Calculated properties

cubic HfC in No. 225, chlorine interstitial defect (Cl_i), alternative low-energy site, Cl kicks out a host C atom and occupies its site, coordinated by 6 Hf and 6 C, 0.04 Å from the nearest ideal C position, with host C displaced off-lattice / DFT-r2SCAN / d_min(Cl-Hf): 2.52 Å / d_min(Cl-C): 2.77 Å